DFT results

formula	symmetry	case	theory	result
LaHfNO2	Imma	at 2.5 GPa	PET-OMat-S+D3(BJ) (machine-learned potential)	enthalpy relative to the Pmma structure -86.50 meV/atom
W2Ir3Co3	P-6m2	-	SevenNet-l3i5 (machine-learned potential)	formation energy -0.17 eV/atom